crystal & symmetry & case & theory & result \\
\hline
ordered Ge₀.₁₂₅Si₀.₈₇₅ & R3m, #160 & Ga incorporated on the Si sublattice (site 7 of 7), 1/28 substitution & DFT-PBEsol & lattice constant a 3.860 Å; lattice constant c 37.96 Å; mean distance from the doped site to its 4 nearest neighbours 2.377 Å; change in volume per atom 0.398 % \\
NbTaSi2 & Pmm2 & Ga substituting for Si (next to 2 Nb, 6 Si and 4 Ta), 25% Ga & rev-vdW-DF2 & density of states within about 0.4 eV of the Fermi level 0.424 states/eV per atom \\